{"formula": "Si", "sg": "Fd3̄m", "case": "ordered alloy formed by replacing 1 out of every 16 Si atoms with Se, neutral Si₁₅Se supercell, space group F4̄3m, (111)[112̄] shear, all other stress components relaxed", "xc": "r2SCAN", "volume strain εV under 37.6% applied shear strain [%]": -5.6, "volume strain εV under 38.5% applied shear strain [%]": -6.0, "volume strain εV under 39.4% applied shear strain [%]": -6.3}
{"formula": "InP", "sg": "F4̄3m", "case": "(111)[112̄] shear at a constant hydrostatic pressure of 4 GPa, other stress components relaxed, stress and strain relative to the hydrostatic state", "xc": "r2SCAN", "volume strain εV under 1.4% applied shear strain [%]": 0.0, "volume strain εV under 3.5% applied shear strain [%]": 0.0, "volume strain εV under 7% applied shear strain [%]": -0.1, "volume strain εV under 10.5% applied shear strain [%]": -0.4, "volume strain εV under 14% applied shear strain [%]": -0.7, "volume strain εV under 17.5% applied shear strain [%]": -1.0}
{"formula": "WSi₂", "sg": "I4/mmm", "case": "C11b-type structure, isotropic in-plane tensile strain in (100), perpendicular lattice spacing optimized", "xc": "r2SCAN", "change in volume when biaxially strained by 0.8% [%]": 1.2, "change in volume when biaxially strained by 2% [%]": 3.1, "change in volume when biaxially strained by 4% [%]": 6.3, "change in volume when biaxially strained by 6% [%]": 9.4, "change in volume when biaxially strained by 8% [%]": 12.4}
{"formula": "W", "sg": "Im3̄m", "case": "[100] compression with full transverse and shear relaxation", "xc": "r2SCAN", "change in volume when compressed to 0.8% strain [%]": -0.4, "change in volume when compressed to 2% strain [%]": -0.9, "change in volume when compressed to 4% strain [%]": -1.9, "change in volume when compressed to 6% strain [%]": -2.6, "change in volume when compressed to 8% strain [%]": -3.4, "change in volume when compressed to 10% strain [%]": -3.8}
{"formula": "TiN", "sg": "Fm3̄m", "case": "isotropic in-plane tensile strain, (100) orientation, out-of-plane lattice spacing optimized", "xc": "r2SCAN", "remark": "past the first instability in r2SCAN", "change in volume when biaxially strained by 18% [%]": 31.1, "change in volume when biaxially strained by 20% [%]": 35.0}
{"formula": "GaN", "sg": "P6₃mc", "case": "WZ, [21̄1̄3] tension, other σij = 0", "xc": "r2SCAN", "ΔV/V0 at 15% tensile strain [%]": 7.2, "ΔV/V0 at 17.5% tensile strain [%]": 8.4, "ΔV/V0 at 20% tensile strain [%]": 9.6, "ΔV/V0 at 21.2% tensile strain [%]": 10.4, "ΔV/V0 at 22.5% tensile strain [%]": 15.3}
{"formula": "Al", "sg": "Fm-3m", "case": "under a constant hydrostatic pressure of 4 GPa, in shear on (111) along [11-2], other stresses relaxed, stress and strain counted from the hydrostatic state", "xc": "r2SCAN", "volume strain εV under 1.4% applied shear strain [%]": 0.0, "volume strain εV under 3.5% applied shear strain [%]": 0.1, "volume strain εV under 7% applied shear strain [%]": 0.3, "volume strain εV under 10.5% applied shear strain [%]": 0.6, "volume strain εV under 14% applied shear strain [%]": 1.0}
{"formula": "MgO", "sg": "Fm3̄m", "case": "under uniaxial tension along [111], all other stress components relaxed", "xc": "r2SCAN", "remark": "past the first instability in r2SCAN", "ΔV/V0 at 47.5% tensile strain [%]": 58.9, "ΔV/V0 at 50% tensile strain [%]": 62.8}
{"formula": "BAs", "sg": "F4̄3m", "case": "under uniaxial tension along [110], all other stress components relaxed", "xc": "r2SCAN", "ΔV/V0 at 1% tensile strain [%]": 0.7, "ΔV/V0 at 2.5% tensile strain [%]": 1.9, "ΔV/V0 at 5% tensile strain [%]": 3.7, "ΔV/V0 at 7.5% tensile strain [%]": 5.6, "ΔV/V0 at 10% tensile strain [%]": 7.3, "ΔV/V0 at 12.5% tensile strain [%]": 9.0}
{"formula": "TaN", "sg": "P-6m2", "case": "WC-type structure, under a constant hydrostatic tension of 2 GPa, in tension along [0001], other stresses relaxed, stress and strain counted from the hydrostatic state", "xc": "r2SCAN", "remark": "past the first instability in r2SCAN", "ΔV/V0 at 17.5% tensile strain [%]": 13.7, "ΔV/V0 at 20% tensile strain [%]": 16.0, "ΔV/V0 at 22.5% tensile strain [%]": 18.3, "ΔV/V0 at 25% tensile strain [%]": 20.7, "ΔV/V0 at 27.5% tensile strain [%]": 23.2, "ΔV/V0 at 30% tensile strain [%]": 25.8}
{"formula": "NiAl", "sg": "Pm3̄m", "case": "uniaxial strain ⊥ (100), zero transverse strain", "xc": "r2SCAN", "remark": "run without spin, though a magnetic state lies lower at the highest stress; past the first instability in r2SCAN", "ΔV/V0 at 21% tensile strain [%]": 21.0, "ΔV/V0 at 24% tensile strain [%]": 24.0, "ΔV/V0 at 27% tensile strain [%]": 27.0, "ΔV/V0 at 30% tensile strain [%]": 30.0, "ΔV/V0 at 33% tensile strain [%]": 33.0, "ΔV/V0 at 36% tensile strain [%]": 36.0}
{"formula": "Ge", "sg": "Fd3̄m", "case": "under (111)[11̄0] shear, all other stress components relaxed", "xc": "r2SCAN", "volume strain εV under 1.4% applied shear strain [%]": 0.0, "volume strain εV under 3.5% applied shear strain [%]": 0.0, "volume strain εV under 7% applied shear strain [%]": 0.0, "volume strain εV under 10.5% applied shear strain [%]": 0.0, "volume strain εV under 14% applied shear strain [%]": 0.0, "volume strain εV under 17.5% applied shear strain [%]": -0.2}